Computed values

Compound & Space group & Theory & Magnetization M [μ_B/atom] & observed \\
\hline
IrFe$_{2}$I$_{8}$ & Cm & r²SCAN+U+rVV10 & 0.00 & - \\
Mn$_{2}$Rb$_{3}$S$_{4}$ & C2/c & r²SCAN+rVV10 & 0.00 & - \\
Zr$_{3}$CrSe$_{8}$ & R$\bar{3}$m & r²SCAN+rVV10 & 0.00 & - \\
ZrMgSc$_{4}$ & C2/m & r2SCAN & 0.00 & - \\
KZnPd2F8 & P-1 & r2SCAN & 0.08 & - \\
NiV$_{2}$P$_{3}$O$_{12}$ & P$\bar{1}$ & r²SCAN+U & 0.17 & - \\
SnPu$_{2}$K$_{2}$S$_{6}$ & C2/m & r²SCAN+rVV10 & 0.91 & - \\
Be$_{13}$Np & Fm$\bar{3}$c & r2SCAN & 0.00 & - \\
PdPbNaO$_{4}$ & C2/c & r2SCAN & 0.00 & - \\
Ti$_{3}$CuLa$_{2}$Ca$_{2}$O$_{12}$ & P4/mmm & r2SCAN & 0.00 & - \\
Ba7Sr2 & P-62m & r2SCAN & 0.02 & - \\
KTcF6 & Fm-3m & r2SCAN & 0.25 & - \\
Co$_{6}$LaGe$_{6}$ & P6/mmm & r2SCAN & 0.00 & - \\
AlFe$_{5}$Hf$_{4}$ & P4/mmm & r2SCAN & 0.25 & - \\
Ti5Ga2Sb2 & Cmce & r2SCAN & 0.00 & - \\
Cu$_{2}$Rb$_{3}$F$_{6}$ & I4/mmm & r2SCAN & 0.09 & - \\
half-Heusler SnNiU & - & r2SCAN & 0.00 & - \\
Np$_{2}$AsH$_{2}$S & P$\bar{3}$m1 & r2SCAN & 0.00 & - \\
YbPS$_{4}$ & I4$_{1}$/acd & r2SCAN & 0.00 & - \\
MgNiIr2 & C2/m & r2SCAN & 0.27 & - \\
Pt$_{2}$NiFe & Cmmm & r2SCAN & 1.26 & - \\
NpP$_{2}$S$_{6}$ & P4$_{2}$/m & r²SCAN+rVV10 & 0.00 & - \\
chromium dioxide & C2/m & r²SCAN+U & 0.67 & CrO2 (P42/mnm): saturation moment per atom 0.677 μB (0 K) \\
PuLiRbBr$_{5}$ & C2/c & r²SCAN+U & 0.62 & - \\